Simulation summary

Calculations on W substituting for Sc in CrB-type ScSi [Cmcm] (1 in 14) with HSE06 yield an electronic DOS in a window of about ±0.4 eV centered on the Fermi energy of 0.386 states/eV per atom.
With PBEsol, we obtain for a neutral Ni-on-In antisite (Ni$_{In}$) in ordered TiPdNiIn$_{0.5}$Al$_{0.5}$ [P$\bar{4}$m2] (32-site supercell) (remark: doubtful: the average over energy may be far from the value at the Fermi level itself, and can even change the other way) an electronic DOS in a window of about ±0.4 eV centered on the Fermi energy of 0.792 states/eV per atom.
Calculations on H2NiSeO5 [C2/c] with RS-DDH yield a computed maximum bandgap in the neighbourhood of the Fermi energy of 5.488 eV, a computed E$_{LUMO}$ − E$_{HOMO}$ of 5.488 eV and a largest single-site spin moment (m$_{max}$) of 1.750 Bohr magnetons.
Calculations on Ba on the Sr site (Ba$_{Sr}$) in SrAuSi [P$\bar{3}$m1] (substitution level 1/18) with r2SCAN yield a unit-cell edge length a of 4.275 Å, a cell parameter along the c axis of 9.371 Å, a doped-site bond distance d$_{avg}$, averaged over the 12 nearest neighbours of 3.448 Å and a ΔV/V (per-atom volumes) of 0.611 %.